{"formula": "yttrium vanadate (YVO4)", "sg": "Cmcm", "xc": "DFT (PBEsol)", "E_form [eV atom⁻¹]": -3.0}
{"formula": "W2NbS3Se3", "sg": "Cm", "xc": "SCAN+rVV10", "remark": "doubtful: it includes the strain energy of another functional's geometry", "E_form [eV atom⁻¹]": -0.8}
{"formula": "ScSe2Y", "sg": "R3m", "xc": "optB86b-vdW", "E_form [eV atom⁻¹]": -1.8}
{"formula": "AlTe", "sg": "P63/mmc", "xc": "rev-vdW-DF2", "E_form [eV atom⁻¹]": -0.2}
{"formula": "Bi2CuF8", "sg": "C2/m", "xc": "r2SCAN+rVV10", "E_form [eV atom⁻¹]": -2.4}
{"formula": "Pb6S5Se", "sg": "P-3m1", "xc": "DFT (PBEsol)", "E_form [eV atom⁻¹]": -0.6}
{"formula": "Au2GaZr3", "sg": "P4/mmm", "xc": "OFR2", "E_form [eV atom⁻¹]": -0.6}
{"formula": "CuPtWZn", "sg": "F-43m", "xc": "DFT (PBEsol)", "E_form [eV atom⁻¹]": 0.1}
{"formula": "La3O6Y", "sg": "P3m1", "xc": "r2SCAN meta-GGA", "E_form [eV atom⁻¹]": -3.7}
{"formula": "CsNa3P2Rb2", "sg": "R-3m", "xc": "vdW-DF3-opt2", "E_form [eV atom⁻¹]": -0.3}
{"formula": "AlLa2Si2", "sg": "Immm", "xc": "HSE06 hybrid DFT", "remark": "doubtful: it includes the strain energy of another functional's geometry", "E_form [eV atom⁻¹]": -0.7}
{"formula": "Ag2Ba2Cl2SeTe", "sg": "P4mm", "xc": "PET-MAD-S 1.6+D3(BJ) (machine-learned potential)", "E_form [eV atom⁻¹]": -1.7}
{"formula": "Hf2InTi", "sg": "P4/mmm", "xc": "PET-MAD-S 1.6 (machine-learned potential)", "E_form [eV atom⁻¹]": -0.1}
{"formula": "As2GaIn3P2", "sg": "Pmm2", "xc": "r2SCAN meta-GGA", "E_form [eV atom⁻¹]": -0.4}
{"formula": "Ag2CuPd5", "sg": "I4/mmm", "xc": "SevenNet-0 (machine-learned potential)", "E_form [eV atom⁻¹]": 0.0}
{"formula": "Hf2S4Se4TaW", "sg": "C2/m", "xc": "r2SCAN+D3(BJ)", "E_form [eV atom⁻¹]": -1.2}
{"formula": "AgAu6CuSc4", "sg": "I4mm", "xc": "DFT-LDA", "remark": "doubtful: it includes the strain energy of another functional's geometry", "E_form [eV atom⁻¹]": -0.7}
{"formula": "In5GaN6", "sg": "P3m1", "xc": "PET-MAD-S 1.6 (machine-learned potential)", "E_form [eV atom⁻¹]": -0.2}
{"formula": "zirconium orthogermanate (ZrGeO4)", "sg": "Cmmm", "xc": "mBEEF", "E_form [eV atom⁻¹]": -2.7}
{"formula": "AlAuV", "sg": "P6_3/mmc", "xc": "r2SCAN meta-GGA", "remark": "not the ground state", "E_form [eV atom⁻¹]": -0.4}
{"formula": "RbSTl", "sg": "P3m1", "xc": "RPA@r2SCAN", "E_form [eV atom⁻¹]": -0.9}
{"formula": "CsInCl3", "sg": "Fm-3m", "xc": "HSE06 hybrid DFT", "remark": "doubtful: it includes the strain energy of another functional's geometry", "E_form [eV atom⁻¹]": -1.5}
{"formula": "ordered Mg0.25Hg0.75O", "sg": "Pmmm", "xc": "TPSS", "remark": "doubtful: it includes the strain energy of another functional's geometry", "E_form [eV atom⁻¹]": -0.8}
{"formula": "VRuCuAu", "sg": "Pmmm", "xc": "DFT (PBEsol)", "E_form [eV atom⁻¹]": 0.0}